## Pb3SnSeTe3 [P4/mmm]
GGA-PBEsol results
arithmetic mean of the Voigt and Reuss shear moduli: 28.16 GPa
modulus of elasticity (Hill average): 70.67 GPa
elastic tensor component C11: 85.63 GPa
elastic tensor component C12: 53.74 GPa
elastic tensor component C13: 6.11 GPa
elastic tensor component C33: 129.0 GPa

## trigonal Al2GaSb2As [P3m1]
PET-OMat-S (machine-learned potential) results
remark: without LO-TO splitting
highest phonon wavenumber at q = 0 (without LO–TO splitting): 347 cm⁻¹

## orthorhombic TaScBa2O6 [Pmm2], -3% biaxial strain in the (010) plane, other dimensions held
GGA-PBEsol results
remark: doubtful
directional harmonic mean hole mass ⟨1/m_h*⟩⁻¹: 1.597 m_e

## ZrPtSe2Te2, sheet
GGA-PBE results
remark: doubtful
work function φ: 4.43 eV